We ran DFT (r2SCAN) on BaMn₄O₁₂ (Im3̄m) (transition: Curie) and found that its magnetic energy difference E_disordered − E_ordered is 62 meV per spin, its proportion of spin magnitude preserved under magnetic disorder is 97 % and its pressure change ΔP induced by magnetic disorder is 1.6 GPa.